Computed values

Zn substituting for In (5-fold site) in BaIrPdIn2 (Cmme) (1 in 12) was studied in HSE06, where its density of states within about 0.4 eV of the Fermi energy equals 0.428 states/eV per atom.
Within PBEsol, a neutral Mg-on-Rh antisite defect (site 4 of 4) in monoclinic Mg3LaRh8 (Cm) (calculated in a cell of 36 atoms) is found to have a density of states within about 0.4 eV of the Fermi energy of 0.837 states/eV per atom.